otherwise clean Si(001)-2×1 with in-plane strain ε∥ = −1.5%, reaction H* + H* → H2(g) (recombinative desorption) at the two atoms of one dimer (Si-H and Si-H), in-plane supercell area 2.29 nm² / RPBE//r2SCAN+rVV10 (remark: r2SCAN+rVV10 missed its lab check on barriers) / activation barrier 2.31 eV / reverse barrier (from the adsorbed products) 0.66 eV
hydroxylated (101) surface of α-cristobalite SiO$_2$, 4.9 OH nm⁻², all single silanols, reaction O-Si(SiCl3)Cl2* + NH3 → O-Si(SiCl3)Cl(NH2)* + HCl (co-reactant's ligand exchange; following O-H* + Si2Cl6 → O-Si(SiCl3)Cl2* + HCl; the grafted Si is bonded to one O of the surface; SiCl3 = trichlorosilyl), in-plane supercell area 1.63 nm² / ωB97M-V//r2SCAN+rVV10 with a CCSD(T) cluster correction (remark: r2SCAN+rVV10 missed its lab check on barriers; the saddle covers only part of the step) / activation barrier (from the adsorbed state) 0.61 eV / transition-state energy (relative to the separated reactants) -0.20 eV / reverse barrier (from an intermediate) 0.52 eV / overall barrier (largest rise from any state to a later one, desorption included) 0.96 eV